DFT results

With HSE06 on r2SCAN geometries, we obtain for a Ga atom (bonded to 4 O at 1.82 to 1.87 Å) in a-InGaZnO$_4$ (cooling rate 3 K/ps) (melt-quench model no. 2, without defects) (remark: such values missed their lab check; a learned potential made the glass) a quadrupole coupling C_Q of ⁷¹Ga of 12.9 MHz.